DFT results

r2SCAN meta-GGA gives Ti6MnRu5 in Immm an imaginary part of the interband dielectric function at 3 eV of 28 and an imaginary part of the interband dielectric function at 5 eV of 13.